- theta-alumina, Hf-H pair (Hf_Al–H_i), minimum-energy configuration at every charge state: r2SCAN (remark: not checked against measurements) relaxation volume for q = -1, E_F at the VBM 15.6 Å^3, relaxation volume ΔV_rel of the -1 charge state, Fermi energy at the conduction band edge 8.4 Å^3